tetragonal Y2WRu5B2 (P4/mbm, #127)
functional: r²SCAN
magnitude of the B quadrupole coupling constant: 0.100 MHz
highest B NQR frequency: 0.052 MHz

triclinic Sr3Ca3Ru4O14 (P1, #1), ruthenium-99 Mössbauer spectra
functional: r²SCAN
mean isomer shift δ with respect to metallic ruthenium: -0.30 mm/s

rhombohedral Sc4CuAu2Zn (R-3m, #166)
functional: r²SCAN
R(450 nm): 35 %
R(550 nm): 33 %
R(633 nm): 41 %
R(650 nm): 43 %

rhombohedral Ba4RhO6 (R-3c, #167)
functional: r²SCAN
distance to the convex hull: 0.0 meV/atom
cohesive energy: 5.17 eV atom⁻¹
density: 6.51 g/cm³